Formula & Case & Functional & Remark & Result \\
\hline
bare Pt(111) surface & one impact of a neutral 6.8 eV Xe atom, incident at 45° from the normal, on a line that passes 0.94 Å from Pt at the top and 1.90 Å from Pt at the top, slab at 0 K, depths below the host's highest atom, negative above it & r2SCAN molecular dynamics & one trajectory, not a mean & potential energy change at 1.3 fs -0.07 eV; potential energy change at 24 fs -0.11 eV; potential energy change at 44.4 fs -0.12 eV; potential energy change at 64.8 fs -0.02 eV; potential energy change at 85.7 fs 0.75 eV; potential energy change at 103.9 fs 1.71 eV \\
AlN(10-10) with Al-NH2 and N-H surface groups, one on each top Al and N atom & reaction N-AlMe2* + NH3 + NH3 → N-AlMe(NH2)* + CH4 + NH3 (co-reactant's ligand exchange; following N-H* + AlMe3 → N-AlMe2* + CH4; the grafted Al is bonded to one N and one NH2 of the surface), 0.93 nm² cell & transition-state theory on rev-vdW-DF2//r2SCAN+rVV10 & r2SCAN+rVV10 missed its lab check on barriers; a higher saddle may lie on the way & log10 of the rate constant in s⁻¹ from the adsorbed state at 100 °C -13.0; log10 of the rate constant in s⁻¹ from the adsorbed state at 200 °C -7.9; log10 of the rate constant in s⁻¹ from the adsorbed state at 300 °C -4.7; log10 of the rate constant in s⁻¹ from the adsorbed state at 400 °C -2.4 \\